Q: What does DFT (PBEsol) give for MgAsO$_{3}$ (R-3)?
A: The relative permittivity ε$_{r}$ (electronic contribution, averaged over directions) is 5.487, the polarization-averaged long-wavelength refractive index is 2.342 and the optical anisotropy Δn (n$_{e}$ − n$_{o}$) is -0.074.